DFT results

formula; system; theory; remark; ¹⁷O NMR quadrupolar coupling parameter C_Q [MHz]
amorphous InGaZnO4 of low density (5.24 g/cm³); "O atom (bonded to 1 In and 2 Zn; 3.07 Å from the defect) at an O vacancy holding one H (charge +1; as H on metal; the missing O was bonded to 2 Ga and 1 Zn; nearest metals Ga at 1.8 Å, Zn at 2.0 Å, Ga at 2.7 Å, Zn at 3.1 Å and Zn at 3.6 Å)"; HSE06 on r2SCAN geometries; "such values missed their lab check; a learned potential made the glass"; 4.12